Simulation summary

GaAs [F-43m], C on Ga's site at the perfect screw dislocation, Burgers vector 1/2⟨110⟩, line along ⟨110⟩, core structure: glide set, reconstructed with a double period, one defect per 16.0 Å of line by HSE06 on r²SCAN geometries (remark: the same calculation in r2SCAN missed its lab check in Si) => binding energy to the dislocation (positive if they attract, Fermi level 0.17 eV above the valence band) 1.08 eV, binding energy to the dislocation (positive if they attract, Fermi level 1.16 eV above the valence band) 1.96 eV
Si [Fd-3m], Cl interstitial at the 30° Shockley partial dislocation, Burgers vector 1/6⟨112⟩, line along ⟨110⟩, glide plane (111), core structure: glide set, with its core atoms paired along the line, one defect per 15.4 Å of line by dielectric-dependent r²SCAN hybrid on r²SCAN geometries (remark: the same calculation in r2SCAN missed its lab check) => binding energy to the dislocation (positive if they attract, Fermi level at mid-gap, charge -1 at the core and +1 in the bulk) 2.16 eV